Calculated properties

| Compound | Theory | Remark | Dissociation energy at 0 K [eV] |
|---|---|---|---|
| the gas-phase dissociation Hf(OMe)4(NMe3)⁺ (in loosely held pieces) → Hf(OMe)4 + NMe3⁺ | ωB97M-V//ωB97X-D3(BJ) | not checked against measurements | 0.77 |